Simulation summary

trigonal HgPd2Te3 (P-3m1, trigonal)
functional: r2SCAN
energy of formation: -0.34 eV per atom

hexagonal LiSb(BO3)2 (P6_3/m, hexagonal)
functional: r2SCAN
volume: 10.1 Å³ per atom